DFT results

Q: What does PBEsol give for the Sb_P defect in tetragonal Ag5PO4Se [P4/nmm] (1 in every 4 substituted)?
A: The theoretical gap between filled and empty levels is 0.000 eV.

Q: What does B3PW91 give for the neutral Na_i defect in glaserite-type Rb3NaRu2O8 (cell size N_atoms = 28)?
A: The theoretical gap between filled and empty levels is 1.145 eV, the net spin moment of the cell is 7 μB and the largest spin moment on one atom is 1.114 μB.